First-principles data

1. diamond cubic Si, Rh<sub>i</sub> defect, charge 0, spin 1/2, about C2v symmetry, nucleus: Si with 4 Si at 2.35 to 2.36 Å, 4.44 Å from the atom with the most spin, mean of 4 alike: r²SCAN on HSE06 geometries (remark: sensitive to the k-mesh) Voronoi atomic spin population ρ 0.014 electrons
2. InGaZnO<sub>4</sub> (P2/m), Zn<sub>Ga</sub> defect, Ga and Zn ordered in rows, charge +1, spin 1, about Cs symmetry, nucleus: In with 6 O at 2.16 to 2.23 Å, 4.68 Å from the atom with the most spin: HSE06 hybrid DFT ¹¹⁵In nuclear quadrupole coupling constant 195 MHz, quadrupole asymmetry parameter 0.45, Voronoi atomic spin population ρ -0.001 electrons, net s-electron spin within the atom's projector augmented-wave sphere -0.001 electrons, d-orbital spin population in the atom's PAW sphere 0.001 electrons
3. clean Cu(111) surface, reaction Ru(tmm)(CO)3 → Ru(tmm)(CO)2* + CO* (Ru(tmm)(CO)3 = tricarbonyl(trimethylenemethane)ruthenium) at a full inhibitor layer of 1-hexyne (bound by BuCCH → C6H9* + ½ H2; 6.1 per nm²), less one molecule per cell,, 1.48 nm² cell: optB88-vdW//r²SCAN+rVV10 (remark: not checked against measurements; the inhibitors move aside, over an unknown barrier; the top may be a constrained point on the way into the layer) energy of the transition state with respect to the separated reactants 1.46 eV, ΔE<sub>TS</sub>, inhibited minus uninhibited surface, each at its best site 1.50 eV
4. zinc-blende BAs, V<sub>B</sub> defect, net spin 3 μB at charge 0 and 2 μB at charge -1: HSE06 hybrid DFT (remark: the spin is unsure; such energies were too low in their lab check) vertical emission energy for radiative capture of an electron by the defect in charge state 0 0.95 eV, E<sub>opt</sub> (vertical), electron photoionization to the conduction band from charge -1 1.26 eV, vertical photoluminescence energy for hole capture at charge -1 0.57 eV, vertical photoionisation energy for hole release from charge state 0 0.88 eV
5. GeO<sub>2</sub> with an amorphous structure, reaction Ge-O + H2O → Ge-OH + H-O of one molecule with one Ge-O bond, at one 1.76 Å bond picked as typical, with the attacked Ge bonded to 4 O, and the leaving O to 2 Ge at an angle of 126° to the bond: PBE0-D3(BJ) on r²SCAN+rVV10 geometries (remark: barely checked against measurements; a learned potential made the glass; probably about 0.2 eV too low, to judge by coupled cluster on molecules; the highest of 2 saddles) transition-state energy relative to the gas-phase molecule and pristine glass 0.98 eV
6. otherwise H-covered 4H-SiC(0001), reaction SiHCl3(g) → SiHCl2* + Cl* (dissociative adsorption) at two neighbouring top atoms (bare Si and bare Si), 0.98 nm² cell: rev-vdW-DF2//r²SCAN+rVV10 (remark: not checked against measurements; its electronic state is in doubt) reaction energy from separated reactants to product -2.92 eV
7. gas-phase reaction GeH3(CF3) → GeH3 + CF3: a collision-limit estimate on ωB97M-V//PBE0-D3(BJ) (remark: not checked against measurements) log₁₀ of the upper-bound high-pressure-limit rate coefficient in s⁻¹ at 200 °C -16.8, log₁₀ of the upper-bound high-pressure-limit rate coefficient in s⁻¹ at 300 °C -10.7, log₁₀ of the upper-bound high-pressure-limit rate coefficient in s⁻¹ at 400 °C -6.4
8. NaCl-type LuBi, r2SCAN structure: r2SCAN meta-GGA (remark: without dispersion, so weakly bound layers or chains may lie too far apart) ballistic-limit conductance per cross-sectional area, current crossing the (001) plane 0.0992 ×10¹⁵ S/m², ballistic-limit conductance per cross-sectional area, current crossing the (110) plane 0.102 ×10¹⁵ S/m², ballistic-limit conductance per cross-sectional area, current crossing the (111) plane 0.104 ×10¹⁵ S/m²